DFT results

When ScNi2Pt2Au (Imm2, orthorhombic) is calculated with r2SCAN meta-GGA, the elastic Debye temperature is 322.6 K.
When a (11-20) slab of Ga2Al3As2Sb3 (R3m, rhombohedral) (4.2 Å thick) is calculated with r2SCAN meta-GGA, the calculated band gap is 1.8 eV.